First-principles data

Task: estimate the HSE06 + one-dimensional multiphonon theory result for a Bi-for-In substitution in bixbyite indium sesquioxide (on the In site with 6 O neighbours at a mean 2.19 Å, net spin 0 μB at charge +2 and 1 μB at charge +1, in a metastable form at charge +2) (remark: the host also self-traps holes; other routes probably dominate; the repulsion is overstated; such values missed their lab check badly, and real capture can be far faster).
Answer: direct NMP hole capture cross section, 300 K, charge state +1 1.8e-24 cm², direct NMP hole capture cross section, 450 K, charge state +1 2.2e-23 cm², Cp (300 K, direct multiphonon capture, defect charge q = +1 before capture) 9.5e-18 cm³/s and local Arrhenius activation energy of the cross-section for capturing a hole at charge +1, near 300 K 0.16 eV